Q: What does r2SCAN give for hexagonal Hf₃ZnC₂ [No. 194]?
A: The bare conduction-electron plasma energy E_p is 3.76 eV, the smallest principal value of unscreened ħω_p is 2.01 eV, the lowest plasmon frequency is 16.89 eV, the LSPR quality factor −ε′/ε″ (λ = 633 nm) is 0.17, the solar absorptance of an opaque sample is 47 % and the fraction of daylight transmitted by a 10-nm-thick film is 44 %.

Task: estimate the r2SCAN result for monoclinic BaCuZn [No. 12].
Answer: plasma energy 3.25 eV, RMS Fermi velocity 4.10 ×10⁵ m/s, ρ_0λ product 21.5 ×10⁻¹⁶ Ω m², lowest plasma frequency ω_p 2.18 eV, ω_p,max 4.30 eV and figure of merit ρλ along the optimal transport axis 13.8 ×10⁻¹⁶ Ω m²

Q: What does r2SCAN+U give for triclinic CrVMoO₇ [No. 2]?
A: The m_h* (42° from b*) is 9.4 m₀, the effective hole mass along a direction 37 degrees from the crystallographic b axis is 14 m₀ and the valence-band hole effective mass at an angle of 33° to a is 18 m₀.

Q: What does r2SCAN give for orthorhombic ZrSn₂ [No. 70]?
A: The Zr 4d PDOS per atom integrated over occupied states is 3.3, the DOS-weighted average of E − E_F over occupied Zr 4d states is -1.80 eV, the Sn 5s PDOS per atom integrated over occupied states is 1.4, the DOS-weighted average of E − E_F over occupied Sn 5s states is -7.35 eV, the Sn 5p PDOS per atom integrated over occupied states is 2.6 and the DOS-weighted average of E − E_F over occupied Sn 5p states is -3.11 eV.

Q: What does r2SCAN+U give for NaCrHfO4 [Imma]?
A: The energy above the convex hull is 102 meV atom⁻¹, the density ρ is 6.10 g/cm3 and the formation energy with SOC is -2.867 eV/atom.

Q: What does r2SCAN give for Zr2InSb2 [P4/mbm]?
A: The reflectivity for light of wavelength 450 nm is 48 %, the reflectivity for light of wavelength 550 nm is 46 %, the reflectivity for light of wavelength 633 nm is 50 % and the reflectivity for light of wavelength 650 nm is 50 %.

Q: What does r2SCAN give for cubic NbV₂W [No. 225]?
A: The K_0 is 218 GPa.

Task: estimate the r2SCAN result for orthorhombic SrCuZn₂F₈ [No. 65].
Answer: 300 K effective density of valence-band states N_V 4.8e+20 cm⁻³, energy separation to the next valence band of the same spin 1.08 eV and absolute energy difference between the majority- and minority-spin VBMs 0.70 eV

Q: What does r2SCAN+rVV10 give for monoclinic Cs₅V₂S₆ [No. 15]?
A: The total magnetic moment per atom is 0.00 μB/atom.

Q: What does r2SCAN give for trigonal Ca₃EuN₂I₂ [No. 156]?
A: The electron effective mass in the ab plane is 0.69 m₀ and the m_e* along c is 29 m₀.

Task: estimate the r2SCAN+rVV10 result for monoclinic Nb₃Se₅Cl₇ [No. 11].
Answer: effective mass of electrons 14.00 m₀

Q: What does r2SCAN give for Mn4Co8GaSi3 [R-3m]?
A: The Mn 3d contribution to N(E_F) in states per eV per Mn atom is 0.45, the Co 3d contribution to N(E_F) in states per eV per Co atom is 0.36, the Ga 4s contribution to N(E_F) in states per eV per Ga atom is 0.018, the Ga 4p contribution to N(E_F) in states per eV per Ga atom is 0.14 and the Si 3p contribution to N(E_F) in states per eV per Si atom is 0.15.

Q: What does r2SCAN give for ErPtIn [P-62m]?
A: The reflectivity for light of wavelength 450 nm is 50 %, the reflectivity for light of wavelength 550 nm is 49 %, the reflectivity for light of wavelength 633 nm is 47 % and the reflectivity for light of wavelength 650 nm is 46 %.

Q: What does r2SCAN+U give for cubic Rb₂MnF₆?
A: The modulus of rigidity is 9.4 GPa, the E is 24.6 GPa, the lateral contraction ratio ν is 0.30, the density ρ is 3.71 g/cm3, the B is 21.0 GPa and the universal anisotropy is 0.03.
In experiments on Rb2MnF6 (Fm-3m), the density is 3.73 g/cm³ (cubic, K2PtCl6 type, X-ray density).

Q: What does r2SCAN give for monoclinic La₃RhAl [No. 12]?
A: The resistivity–mean free path product along the worst axis is 30.8 ×10⁻¹⁶ Ω m².

Q: What does r2SCAN+U give for monoclinic Li₄CoMn₃O₈ [No. 12]?
A: The 300 K effective density of valence-band states N_V is 3.7e+19 cm⁻³, the energy separation to the next valence band of the same spin is 0.07 eV and the absolute energy difference between the majority- and minority-spin VBMs is 0.68 eV.